Calculated properties

Sr4PSbI2 [P2/m] | HSE06 | lattice parameter a: 8.150 Å | lattice parameter b: 4.687 Å | length of lattice vector c: 8.343 Å | ρ: 4.174 g/cc | mean nearest-neighbour (NN) spacing: 3.211 Å | lattice angle β of the conventional cell: 109.1 degrees
Sr5Ga2 [C2/c] | r2SCAN | lattice parameter a: 18.43 Å | lattice parameter b: 7.529 Å | length of lattice vector c: 8.312 Å | ρ: 3.372 g/cc | mean nearest-neighbour (NN) spacing: 3.269 Å | lattice angle β of the conventional cell: 99.52 degrees